First-principles data

C8H6N2O2Te4 (No. 2) (-2% biaxial strain in the (010) plane) was studied in r2SCAN+D3(BJ), where its density of states within about 0.4 eV of the Fermi level equals 0.084 states/eV per atom.